Calculated properties

crystal, space group, case, functional, result, measured
orthorhombic B3Re5V, #21, -, r2SCAN meta-GGA, mass per unit volume 16.58 g cm⁻³; energy relative to the most stable decomposition products 27 meV/atom; E_coh per atom 7.14 eV/atom; electronic DOS g(E_F) 0.43 per eV per atom, -
cubic B12Pa, #225, -, DFT (PBEsol), mass per unit volume 5.77 g cm⁻³; electronic DOS g(E_F) 0.28 per eV per atom, -
tetragonal B2Ir5NiSc2, #127, treated as non-magnetic, r2SCAN meta-GGA, mass per unit volume 14.41 g cm⁻³; E_coh per atom 6.81 eV/atom; electronic DOS g(E_F) 0.58 per eV per atom, -
hexagonal CoMnP, #189, -, r2SCAN meta-GGA, mass per unit volume 7.09 g cm⁻³; E_coh per atom 4.39 eV/atom; electronic DOS g(E_F) 0.361 per eV per atom, -
MnAlF5, Cmcm, -, r2SCAN+U, mass per unit volume 3.47 g cm⁻³; energy relative to the most stable decomposition products 12 meV/atom, MnAlF5 (Ama2): density = 3.52 g/cm³ (pycnometry)
B2 CsF, -, -, DFT (PBE), mass per unit volume 4.97 g cm⁻³; energy relative to the most stable decomposition products 109 meV/atom; E_coh per atom 3.46 eV/atom, "CsF (Fm-3m): cohesive energy = 171.5 kcal/mol; CsF (NaCl structure, Fm-3m): density = 4.627 g/cm³"
antifluorite ORb2, -, -, r2SCAN+rVV10, mass per unit volume 4.14 g cm⁻³; energy relative to the most stable decomposition products -153 meV/atom; E_coh per atom 2.63 eV/atom, "density = 4 g/cm³ (cubic, 298 K), cohesive energy = 2.58 eV per atom (heats of formation)"
SrTl3, Pm-3m, -, r2SCAN meta-GGA, mass per unit volume 9.61 g cm⁻³; energy relative to the most stable decomposition products 30 meV/atom; E_coh per atom 2.32 eV/atom; electronic DOS g(E_F) 0.55 per eV per atom, -
CaCrF5, C2/c, -, r2SCAN+rVV10, mass per unit volume 3.18 g cm⁻³; energy relative to the most stable decomposition products 20 meV/atom; E_coh per atom 5.09 eV/atom, -
monoclinic Te4Ti3, #12, -, DFT (PBE), mass per unit volume 6.40 g cm⁻³; energy relative to the most stable decomposition products 32 meV/atom; E_coh per atom 4.37 eV/atom; electronic DOS g(E_F) 0.86 per eV per atom, -
tetragonal IrO4Ru, #109, -, r2SCAN meta-GGA, mass per unit volume 9.38 g cm⁻³; energy relative to the most stable decomposition products -7 meV/atom; E_coh per atom 5.21 eV/atom; electronic DOS g(E_F) 0.23 per eV per atom, -
tetragonal HRbTe2V2, #123, -, r2SCAN meta-GGA, mass per unit volume 5.15 g cm⁻³; energy relative to the most stable decomposition products -65 meV/atom; E_coh per atom 3.58 eV/atom, -